Calculated properties

GeS2 (I-42d) (+1% biaxial strain in the (100) plane) was studied in MS0 (remark: doubtful), where its harmonic average of the effective mass of holes over crystal directions equals 0.759 m_0.